Computed values

compound	symmetry	case	theory	result
IGZO	P2/m	Hf_{Ga}, Ga and Zn ordered in rows, charge +1	r2SCAN	mean QTAIM charge q(Zn) of 4 atoms 3.4 Å from the centre of the defect 1.33 e; Bader charge on a single In atom at 3.7 Å from the defect centre 1.95 e
TiSi2	Fddd	Zn migration by the vacancy mechanism, on Si's site, paired with a vacancy of Si, axes a < b < c	r2SCAN	QB(Zn, TS) from Bader charge analysis -0.33 e; Zn magnetic moment at the saddle point 0.0 μ_B; transition-state relaxation volume 6.3 Å³; closest Zn-Si contact in the saddle-point configuration 2.53 Å; closest Zn-Ti contact in the saddle-point configuration 2.61 Å